{"compound": "Fe13Ge3", "space_group": "Pm-3m", "system": "-0.75% uniaxial strain along [110]", "method": "r²SCAN", "density of electronic states g(E) within roughly 0.4 eV on either side of the Fermi level [states/eV per atom]": 0.634, "spin polarization near the Fermi level [%]": -44.47, "max. atomic spin moment ms [μB]": 2.884, "strain energy per atom [meV/atom]": -0.031, "longitudinal stress in uniaxial tension (+) or compression (−) [GPa]": -0.044}
{"compound": "orthorhombic indium monoantimonide", "space_group": "#63", "system": "+1% (010) biaxial strain", "method": "GGA-PBEsol", "density of electronic states g(E) within roughly 0.4 eV on either side of the Fermi level [states/eV per atom]": 0.385, "strain energy per atom [meV/atom]": 1.690, "mean in-plane stress σ∥ (positive = tensile) [GPa]": 1.001}
{"compound": "tetragonal MgZr2Pt9", "space_group": "#123", "system": "+1% (110) biaxial strain", "method": "GGA-PBEsol", "density of electronic states g(E) within roughly 0.4 eV on either side of the Fermi level [states/eV per atom]": 0.535, "strain energy per atom [meV/atom]": 4.058, "mean in-plane stress σ∥ (positive = tensile) [GPa]": 4.078}
{"compound": "rhombohedral LaY3Zn3Ga", "space_group": "#160", "system": "R3m ordering, 25% unlike pairs", "method": "HSE", "density of electronic states g(E) within roughly 0.4 eV on either side of the Fermi level [states/eV per atom]": 0.639}
{"compound": "W2Mo2P5As3", "space_group": "Cm", "system": "at 6 GPa", "method": "r²SCAN", "density of electronic states g(E) within roughly 0.4 eV on either side of the Fermi level [states/eV per atom]": 0.184}
{"compound": "monoclinic Ti5Pd2NiSi8", "space_group": "#6", "system": "biaxially strained by +2% in the (001) plane, cell otherwise fixed", "method": "GGA-PBEsol", "density of electronic states g(E) within roughly 0.4 eV on either side of the Fermi level [states/eV per atom]": 0.497, "strain energy per atom [meV/atom]": 10.99, "mean in-plane stress σ∥ (positive = tensile) [GPa]": 6.179}
{"compound": "trigonal TaPt4S7Se3", "space_group": "#156", "method": "r²SCAN+rVV10", "density of electronic states g(E) within roughly 0.4 eV on either side of the Fermi level [states/eV per atom]": 0.219}
{"compound": "hexagonal Ta2Co3Si", "space_group": "#194", "method": "optB86b-vdW", "density of electronic states g(E) within roughly 0.4 eV on either side of the Fermi level [states/eV per atom]": 1.015}
{"compound": "CuRuTa2", "space_group": "P4/mmm", "method": "r²SCAN", "density of electronic states g(E) within roughly 0.4 eV on either side of the Fermi level [states/eV per atom]": 0.815}
{"compound": "cubic iridium(IV) oxide", "space_group": "#205", "system": "under 5 GPa", "method": "r²SCAN", "density of electronic states g(E) within roughly 0.4 eV on either side of the Fermi level [states/eV per atom]": 0.613}
{"compound": "trigonal Sn2Pt3S5Se5", "space_group": "#156", "system": "under 4 GPa", "method": "rev-vdW-DF2", "density of electronic states g(E) within roughly 0.4 eV on either side of the Fermi level [states/eV per atom]": 0.204}
{"compound": "Zr3TaCr8", "space_group": "R3m", "method": "r²SCAN", "density of electronic states g(E) within roughly 0.4 eV on either side of the Fermi level [states/eV per atom]": 0.640}
{"compound": "monoclinic Au5Al2", "space_group": "#15", "system": "in the Cd5Al2 lattice", "method": "SCAN", "density of electronic states g(E) within roughly 0.4 eV on either side of the Fermi level [states/eV per atom]": 0.323}
{"compound": "cubic RuFeCoGa", "space_group": "#216", "method": "HSE03", "density of electronic states g(E) within roughly 0.4 eV on either side of the Fermi level [states/eV per atom]": 0.520, "spin polarization near the Fermi level [%]": -38.06, "max. atomic spin moment ms [μB]": 3.273}
{"compound": "orthorhombic copper germanium telluride", "space_group": "#43", "method": "r²SCAN", "density of electronic states g(E) within roughly 0.4 eV on either side of the Fermi level [states/eV per atom]": 0.216, "total-energy difference E − E_Cc [meV/atom]": 1.94}
{"compound": "Co5Al6", "space_group": "Immm", "system": "+1.6% uniaxial strain along [100], other dimensions held", "method": "HSE", "density of electronic states g(E) within roughly 0.4 eV on either side of the Fermi level [states/eV per atom]": 0.255, "strain energy per atom [meV/atom]": 3.398, "longitudinal stress in uniaxial tension (+) or compression (−) [GPa]": 5.560}